First-principles data

Calculations on NH2 adsorbed on W(110) with r2SCAN+rVV10//rev-vdW-DF2 (remark: the same calculation in rev-vdW-DF2 missed its lab check) yield a formation energy w.r.t. NH₃(g) + H₂(g) of -1.45 eV.
Calculations on bilayer 3R-MoSe₂ with stacking sequence AbA-BcB from bottom to top (layers pressed together at 0.5 GPa, registry given from bottom to top, anions as capital letters) with r2SCAN+rVV10 (remark: not checked against measurements) yield an interlayer separation measured between the facing planes of atoms of 3.191 angstrom, an out-of-plane potential difference (top minus bottom, in vacuum) of -55.2 mV, an in-plane rigid-layer mode frequency of 17.9 cm^-1, an ω_LBM (rigid layers) of 31.3 cm^-1, a K-point splitting of the top two valence bands of 60 meV and an interlayer electrostatic potential difference (top minus bottom, averaged over each layer's atoms) of -52.8 mV.
With r2SCAN-D4//ωB97X-D3(BJ), we obtain for gaseous Ti(NEtMe)⁻ (triplet, anion of: (ethylmethylamido)titanium) (remark: the singlet is spin-contaminated, so the true gap is probably about twice this) a triplet-to-singlet electronic energy change of 0.43 eV.
Calculations on TiO₂:Al,Sb (rutile, 1 Al_Ti + 1 Sb_Ti in 16 f.u.) (lowest arrangement found, stress-free, space group Fmm2, the ideal rutile cell's axes a ≤ b) with DFT (LDA) (remark: the same calculation in PBEsol on the r2SCAN+rVV10 structure missed its lab check) yield an electronic dielectric constant along a of 6.80, a relative permittivity at optical frequencies for E ∥ b of 6.80 and a clamped-ion dielectric constant in the c direction of 8.12.
Calculations on H₂O(ads) → OH(ads) + H(ads) on ε-TaN(101̄1) (N termination) with harmonic transition-state theory on rev-vdW-DF2 (remark: this method missed its lab check on barriers) yield a lg(k_fwd/s⁻¹) at 200 °C of 11.7, a lg(k_fwd/s⁻¹) at 300 °C of 11.8, a lg(k_fwd/s⁻¹) at 400 °C of 11.9, a lg(k_rev/s⁻¹) at 300 °C, site-normalised, unit coverages of -4.1 and a log10 of the reactive sticking coefficient at 300 °C of 0.0.
With r2SCAN with spin–orbit coupling + Boltzmann transport with a constant relaxation time, we obtain for LaRu2Ge2 (I4/mmm) (r2SCAN structure) (remark: the same calculation in r2SCAN missed its lab check on Hall coefficients for a constant mean free path; so anisotropic that a polycrystal's value can lie far from the mean) a low-field Hall coefficient R0 for H ∥ a at T = 295 K of 3.95 ×10⁻¹⁰ m³/C, an ordinary Hall coefficient R0 in the low-field limit (T = 295 K, H ∥ c, negative for electrons) of 3.90 ×10⁻¹⁰ m³/C and an orientationally averaged weak-field ordinary Hall coefficient at 295 K of 3.93 ×10⁻¹⁰ m³/C.
Calculations on a Hf atom (bonded to 6 O at 1.99 to 2.61 Å; 3.7 Å from the defect's centre; 0.6 Å into the amorphous HfO2 from the interface) at an O vacancy (charge +1; spin moment 1 μB; 4.1 Å into the amorphous HfO2 from the interface) in a stack of a-HfO₂-coated a-Al₂O₃ with DFT-HSE06 (remark: one small model of the interface; includes a wider rearrangement of the stack) yield an IAO-derived net atomic charge q(Hf) in the ground state of 1.65 e.
Calculations on the aqueous cleavage of the Si-Si bond of Si(OH)2F-SiH3 (a cluster model of silicon) by F⁻ (3 further explicit waters, etchant at 1 mol/L, an alternative to the lowest path found, associative path) with ωB97M-V/C-PCM//B3LYP-D4 (remark: this method missed its lab check) yield an activation free energy at 25 °C (largest rise from the reactants or any earlier minimum) of 46.6 kJ/mol.
Calculations on a Pca2_1 ZrO₂ (010) slab in vacuum (4 cation layers) (polar c axis, coverage of 2 H₂O per 27 Å² on each face) with r2SCAN on r2SCAN+rVV10 geometries (remark: not checked against measurements; it may have no barrier to the lower form; only metastable) yield a relative energy ΔE taking the bulk m-phase (P21/c) and isolated H₂O at 0 K as zero of -18.9 meV per cation.
Calculations on the reaction MoF6* + B* → MoF5* + BF* on Mo(110) with harmonic transition-state theory on rev-vdW-DF2 (remark: this method missed its lab check on barriers; an adsorbed state has a lower form, perhaps behind a barrier; further bonds break past the saddle) yield a log₁₀(k1/s⁻¹), forward step, per site with θ = 1 for each adsorbed reactant, T = 200 °C of 4.0, a log₁₀(k1/s⁻¹), forward step, per site with θ = 1 for each adsorbed reactant, T = 300 °C of 5.7 and a log₁₀(k1/s⁻¹), forward step, per site with θ = 1 for each adsorbed reactant, T = 400 °C of 6.8.
With r2SCAN+rVV10, we obtain for Mg adsorbed on free-standing single-layer 2H-WSe₂ (remark: not checked against measurements) an E_f (q = 0) vs. hcp Mg of 1.55 eV.
With DD-PBE0, we obtain for Cl-doped amorphous In-Ga-O (one Cl_O, In:Ga = 1:2) (at the position of a host O atom formerly bound to Ga (1.87 Å), Ga (1.88 Å) and Ga (2.04 Å)) (remark: a learned potential made the glass; not checked against measurements; one site in one model) a reaction energy ΔE for V_O (charge 0) + ½Cl₂ → filled site (charge +1) with EF at the conduction band minimum (negative if favourable) of -1.47 eV and a reaction energy ΔE for V_O (charge +2) + ½Cl₂ → filled site (charge +1) with EF at the conduction band minimum (negative if favourable) of -2.02 eV.
With r2SCAN+rVV10, we obtain for HfCp(NMe2)3 adsorbed on hydroxylated wurtzite ZnO(10-10), with 3.0 terminal OH, 3.0 bridging OH and 3.0 H2O per nm² (undissociated, 0.75 molecules/nm²) (remark: not checked against measurements; at best metastable, as a reacted form is lower in r2SCAN+rVV10) a binding energy to the surface (negative if bound) of -1.01 eV.
With r2SCAN+rVV10, we obtain for a tetragonal P4mm KNbO₃(001) ferroelectric capacitor with Pd(001) electrodes under short-circuit boundary conditions (17 cation planes thick, ending in NbO2, fcc Pd strained to fit the film, abrupt single-domain model) (remark: not checked against measurements) a minimum in-plane principal strain applied to the electrode to match the film (positive for tension) of 1.8 % and a first principal strain ε1 of the electrode lattice-matched to the film (tension positive) of 1.8 %.
Calculations on the aqueous cleavage of the Si-O bond of Si(OSiH3)(CH3)2-OSiH3 (a cluster model of a low-k organosilicate) by H3PO4 (3 further explicit waters, etchant at 1 mol/L, direct path with no adduct) with ωB97M-V/C-PCM//B3LYP-D4 (remark: this method missed its lab check; the change with temperature is unreliable) yield a log10 of the reaction rate per bond in 1/s from the Eyring equation at 80 °C with 1 M etchant of -3.6 and a log10 of the reaction rate per bond in 1/s from the Eyring equation at 160 °C with 1 M etchant of -2.6.
With ωB97X-D3(BJ), we obtain for gaseous HfCpCl3 (name: trichloro(cyclopentadienyl)hafnium) a minimum Hf–C distance between central atom and ligand of 2.471 angstrom, a longest center-to-ligand Hf–C distance of 2.482 angstrom, a centre-to-ligand Hf–Cl distance of 2.349 angstrom, a θ_min(Cl–Hf–Cl) of 105 degrees, a widest angle at hafnium between two Hf–Cl bonds of 106 degrees and a minimum Cl–Hf–Cp angle of 113 degrees.